[r²SCAN with HSE06 band edges] La3AgO6 (P2/m), interstitial La (remark: further charges may be stable): transition level above valence band (+3/+2) = 1.20 eV, transition level below conduction band (+3/+2) = 1.27 eV, transition level above valence band (+2/+1) = 1.71 eV, transition level below conduction band (+2/+1) = 0.76 eV
[r²SCAN with HSE06 band edges] ordered Mg₀.₂Zn₀.₈S (P3m1), Zn vacancy (VZn), 1b position, fractional coordinates 1/3, 2/3, 0.7: unpaired electrons (charge -1) = 1, unpaired electrons (charge -2) = 0.00